First-principles data

[r2SCAN+rVV10] Sr2IrSi in Amm2: mean E_vac for a set of vacancies = 1.48 eV
[r²SCAN] ScCo2 in P6_3/mmc: mean E_vac for a set of vacancies = 1.74 eV
[r²SCAN] YSc2Cu6Al3 in C2/m: mean E_vac for a set of vacancies = 1.48 eV
[r²SCAN] Zr3Al2Ge in Cmcm: mean E_vac for a set of vacancies = 2.60 eV
[PBEsol] Sc3Nb2Si3 in P6_3/mcm: mean E_vac for a set of vacancies = 2.96 eV
[r²SCAN] V4Mo3Tc in Pmmm: mean E_vac for a set of vacancies = 3.02 eV
[r²SCAN] Sc2Nb3Si4 in Pnma: mean E_vac for a set of vacancies = 2.82 eV
[r²SCAN] Ti2Al5Si in P-4m2: mean E_vac for a set of vacancies = 1.75 eV
[r²SCAN] Sc3Fe5Co in P-3m1: mean E_vac for a set of vacancies = 2.99 eV
[r²SCAN] CrSi2-type niobium digermanide: mean E_vac for a set of vacancies = 1.48 eV
[r²SCAN] Zr8GeSi7 in C2: mean E_vac for a set of vacancies = 2.14 eV
[r²SCAN] Th4PdAu in I422: mean E_vac for a set of vacancies = 1.91 eV
[r²SCAN] Hf2GaAl in P2_1/c: mean E_vac for a set of vacancies = 2.79 eV
[r²SCAN] Ti6Ru7Al in R-3: mean E_vac for a set of vacancies = 3.20 eV
[PBEsol] HfTa2C3 in Immm: mean E_vac for a set of vacancies = 2.30 eV
[r²SCAN] VRu6Ir2 in Cmcm: mean E_vac for a set of vacancies = 2.61 eV